Computed values

Within transition-state theory on RPBE with PBEsol's prefactor, a single magnesium adatom at an A-type step, with its square microfacet, on Hf(0001) (remark: the same calculation in r2SCAN+rVV10 missed its lab check on barriers; the slab's magnetism may be an artefact; the prefactor is assumed, and may be tenfold off) is found to have an exchange-mediated step-descent rate per path, 25 °C of 1.4e-06 s⁻¹, an exchange-mediated step-descent rate per path, 100 °C of 0.0067 s⁻¹, an exchange-mediated step-descent rate per path, 250 °C of 100 s⁻¹ and an exchange-mediated step-descent rate per path, 400 °C of 22000 s⁻¹.

Within r2SCAN ΔSCF on r2SCAN+rVV10 geometries, an F atom (in F3S; bonded to S) of reacted SF4 (split into F3S (on Hf and O) and F (on Hf)) on pristine monoclinic HfO2(-111) (coverage = 0.76/nm2) (remark: its lab check passed, but had no case like this; other products may be lower) is found to have a F 1s binding energy (referenced to the vacuum level of the adsorbate-free surface, calibrated to one measured line) of 692.74 eV.

Within RPBE//r2SCAN+rVV10, the reaction O-H* + Ti(OiPr)4 → O-Ti(OiPr)3* + iPrOH (first ligand exchange) on hydroxylated anatase TiO2(001) surface with a terminal OH density of 4.7 nm⁻² (surface supercell of 1.28 nm²) (remark: r2SCAN+rVV10 missed its lab check on barriers; a barrierless path may exist; a lower path may exist; the path ends above the lowest product, and the step's own rise may be far lower) is found to have an effective energy barrier including the desorption step (largest climb from any state to any later state) of 0.57 eV.

Within LAK with a full core hole on r2SCAN geometries, an O atom (neighbours Zn at 1.92 Å (which has 4 O), Zn at 1.94 Å (4 O), In at 2.02 Å (4 O)) in amorphous phase of In-Ga-Zn-O with 1:3:6 cation stoichiometry (defect-free, melt-quenched sample 7, broadened by 1 eV, energy scale aligned to the experimental peak of ZnO) (remark: not checked against measurements; a learned potential made the glass) is found to have a cross section at the 1st of 3 maxima in the O K-edge NEXAFS spectrum of 0.82 Mb, an O K-edge XAS peak cross-section (peak 2 of 3) of 0.83 Mb and a maximum cross-section of the 3rd of 3 peaks in the O K-edge absorption spectrum of 0.48 Mb.

Within PBEsol on r2SCAN+rVV10 geometries, an unsupported 12-cation-layer (101) slab cleaved from ferroelectric o-ZrO2 (Pca21) (c as polar axis, positive polar surface functionalized with OH⁻ and negative one with H⁺, areal density 1 per 37 Å² each) (remark: not checked against measurements; rough, as the bare film leaves this phase) is found to have an energy of reaction of the pristine film with H2O, per charge pair formed on its faces (negative if exothermic) of -1.862 eV.

the surface dissociation step SiI3CH2CHCH2* + * → SiI2CH2CHCH2* + I* on Co/Si-terminated CoSi2(110) was studied in r2SCAN+rVV10//rev-vdW-DF2 (remark: not checked against measurements), where its reaction energy with each species adsorbed separately equals -1.81 eV.

Within rev-vdW-DF2, CH3NCH(ads) on Ni2Al3(10-11) with Al termination is found to have a q_Bader(ads) of -2.24 e, a ΔΦ upon adsorption (1 adsorbate per 1.21 nm²) of -0.25 eV and a highest unscaled harmonic adsorbate frequency ω_max of 2981 cm^-1.

An O vacancy holding one H (charge 0; as H on metal; the missing O was bonded to 2 In and 2 Zn; nearest metals In at 2.0 Å, Zn at 2.2 Å, Zn at 2.2 Å, In at 2.2 Å and Ga at 2.7 Å) in amorphous InGaZnO4 of low density (5.24 g/cm³) was studied in HSE (remark: not checked against measurements; a learned potential made the glass; a separate and much higher structure than the next lower charge's; it may ionize in a larger cell), where its E(q) − [E(q+1) + E(q−1)]/2 (positive means charge state q is never stable) equals 2.39 eV.

Within RPBE//r2SCAN+rVV10, the etch step (*O)3SiF + HF(g) + NH3(g) → (*O)2SiF2 + *OH + NH3(g) (HF breaking the Si-O back bond, with NH3 as the proton's relay) on amorphous SiO2 with an OH coverage of 4.1 nm⁻² (one Si at the site coordinated before the step to F at 1.59 Å and O at 1.60, 1.63 and 1.63 Å, 1.45 nm² simulation cell) (remark: r2SCAN+rVV10 missed its lab check on barriers; one patch of a glass that a learned potential made; one site of one small amorphous model; the reference surface relaxed to a lower form; the surface is metastable, as it has a lower form) is found to have an activation energy from the adsorbed state of 0.80 eV, an E_TS − E_separated reactants of -0.25 eV and a barrier for the reverse step, starting from the adsorbed products of 0.66 eV.

Within r2SCAN+rVV10, (Ba, Mo)-codoped t-ZrO2 (P42/nmc) with dopants on 3.12% and 3.12% of cation sites, respectively (cell and ions relaxed to zero stress, single Zr30BaMoO64 SQS cell) is found to have an effective coordination number (ECN) of O of 3.1 and a mean bond distance of O to its bonded neighbours of 2.130 Å.

a shorted capacitor of wurtzite AlN (0001) between Pt(111) electrodes (8 cation planes thick, fcc Pt strained to fit the film, single domain, with 1/3 O added for each outermost cation at its top interface, polarized away from the top interface) was studied in r2SCAN+rVV10 (remark: the same calculation in HSE06 missed its lab check; an electrode reconstructed; an interface reacted), where its φ_Bn at the interface where P points from the electrode into the film equals 3.32 eV, its electron Schottky barrier height with polarization pointing toward the interface equals 3.47 eV, its depth of the valence-band maximum below the electrode Fermi level (P away from the interface) equals 1.61 eV and its hole Schottky barrier height with polarization pointing toward the interface equals 1.47 eV.

Within r²SCAN, Cr solute at the Σ5(310)[001] STGB in fcc Cu (solute coverage of one atom per 0.81 nm²) (remark: only its sign was checked against measurements) is found to have a Rice-Wang change in work of separation per solute atom, solute at its most stable site on either fracture surface (negative if embrittling) of 0.45 eV and a change in work of separation per unit area (solute at its most stable site on either fracture surface) of 0.09 J/m^2.

the aqueous cleavage of the Si-P bond of SiH2(OH)-PH2 (a cluster model of phosphorus-doped silicon) by water (helped by H3PO4) (3 extra explicit H2O, [etchant] = 1 M, associative pathway) was studied in ωB97M-V/C-PCM//B3LYP-D4 (remark: this method missed its lab check), where its free energy of the pre-reaction complex with respect to the isolated reactants at 25 °C equals 18.7 kJ/mol, its Gibbs energy of the first transition state relative to the separated reactants, 2 H transfers, 25 °C equals 83.3 kJ/mol, its ΔG for forming the first intermediate from the separated reactants at 25 °C, prior to bond cleavage equals 59.3 kJ/mol, its ΔG(separated reactants → transition state 2) for forming the Si–O bond at 25 °C equals 82.0 kJ/mol, its relative Gibbs energy of the adduct INT2 (25 °C, separated reactants as zero) equals 44.2 kJ/mol and its Gibbs free energy change from the separated reactants to the product complex at 25 °C equals -57.9 kJ/mol.

Within DD-r2SCAN, interstitial Ag (Ag(i)) in α-Al2O3 (total magnetization (μB): 0 for q = +1, 1 for q = 0) (remark: the same atoms are lower as another defect; one charge is never the lowest (negative U); from an extrapolated curve; such barriers missed their lab check, and real ones can be far lower) is found to have a ΔE_b for electron capture, q = +1 (classical, from potential energy curves along the configuration coordinate) of 0.00 eV and an activation barrier for capture of an electron at charge +1, Marcus model of 0.01 eV.

RuCl2(CO)3* → RuCl(CO)3* + Cl* on Ru/Si-terminated CsCl-type RuSi(110) with 10.3 H/nm² preadsorbed (A = 0.97 nm²) was studied in rev-vdW-DF2 (remark: this method missed its lab check on clean surfaces' barriers), where its barrier height from the adsorbed reactant to the transition state equals 0.45 eV, its saddle-point energy with respect to the gaseous reactant equals -1.76 eV and its change in apparent activation energy relative to the clean surface, both measured from the gas phase equals 1.11 eV.

Within HSE06 at r2SCAN's lattice, an Al-for-Y substitution paired with an O-site vacancy (AlY–VO) in cubic Y2O3 (charge +2, C1 symmetry, local vibrational mode: the highest of 3) (remark: its lab check passed, but had no case like this; the structure may be metastable in r2SCAN) is found to have an ω_harm of 669 cm^-1.

the reaction Pt(acac)2(g) + 23 H2O2(g) → Pt(s) + 10 CO2(g) + 30 H2O(g) (acac: acetylacetonate) was studied in RPBE//rev-vdW-DF2 (remark: this method missed its lab check, putting depositions too far uphill), where its electronic contribution to the reaction energy equals -73.88 eV, its reaction free energy at 200 °C with each gas at 1 bar equals -84.86 eV, its reaction free energy at 300 °C with each gas at 1 bar equals -87.02 eV and its reaction free energy at 400 °C with each gas at 1 bar equals -89.12 eV.

A Pd-for-Cd substitution (PdCd) in Mg3CdTe4 (P-43m) (alloy with an ordered atomic arrangement) was studied in HSE, where its 300 K emission peak width (FWHM) for capture of a CBM electron by the 0 charge state equals 0.27 eV.

Within LAK on r2SCAN geometries, an In atom (bonded to 5 O; 2.83 Å from the defect) at interstitial H (charge +1; as a hydroxyl; nearest metals Zn at 2.5 Å, Zn at 2.6 Å, In at 2.8 Å, In at 2.8 Å and In at 3.2 Å) in amorphous phase of In-Ga-Zn-O with 2:1:2 cation stoichiometry (remark: such values missed their lab check, which had only other elements; a learned potential made the glass; includes a lasting rearrangement of the glass) is found to have a C_Q(¹¹⁵In) of -214 MHz.

Within r²SCAN, interstitial H at the Frank partial of interstitial type in C (Fd-3m) (Burgers vector 1/3⟨111⟩, line along ⟨110⟩, fault plane (111), core structure: 5/7 ring, with every atom fourfold, one defect per 10.1 Å of line) (remark: this method missed its lab check in Si) is found to have a binding energy to the dislocation (positive = attractive) at a Fermi level 0.14 eV above the VBM of 3.16 eV and a binding energy to the dislocation (positive = attractive) at a Fermi level 3.3 eV above the VBM of 4.72 eV.

The band of the symmetric N-H stretch of hydrogen-bonded NH2 bonded to Al and Hf (one mode per cell) at the reacting site after the step N-H* + N-Hf(NH2)3* → (N)2Hf(NH2)2* + NH3 (earlier: HfCl4 binds at N-H and loses Cl as HCl, then NH3 replaces the grafted group's Cl with NH2, releasing HCl (three times)) on AlN(10-10) with all Al on-top sites singly occupied by NH2 and all N on-top sites by H (simulation cell of 0.9 nm²) was studied in GGA-PBEsol (remark: not checked against measurements; the product may have lower forms), where its absolute IR intensity A per cell (E-field perpendicular to the surface) equals 0.1 km/mol.

Within DD-RSH-CAM, an As-for-O substitution (AsO) in tetragonal PbTiO3 (P4mm) (site 1b, first coordination shell 1 × Ti, average site–Ti distance 1.76 Å) is found to have a minimum As–O interatomic distance in charge state +7 of 1.76 Å and a displacement of As from the lattice site in charge state +7 of 2.42 Å.

Within TASK on r2SCAN geometries, bulk GaAs (F-43m) in which 3.12% of the gallium sites are occupied by hafnium (impurity density 6.9×10²⁰ cm⁻³) (periodic dopants in charge state q = 0, undoped lattice parameters from r2SCAN, w/o SOC) (remark: not checked against measurements) is found to have a Hf contribution to the conduction band minimum of 0.1 % and a conduction band edge spin splitting (minority minus majority) of 0.011 eV.

Within LAK on r2SCAN geometries, a Zn atom (bonded to 4 O; 3.36 Å from the defect) at interstitial H (charge +1; as a hydroxyl; nearest metals Ga at 2.2 Å, Ga at 2.4 Å, Zn at 2.5 Å, In at 3.0 Å and In at 3.0 Å) in amorphous phase of In-Ga-Zn-O with 3:2:1 cation stoichiometry (remark: such values missed their lab check; a learned potential made the glass) is found to have a ⁶⁷Zn quadrupolar coupling constant C_Q of -20.6 MHz.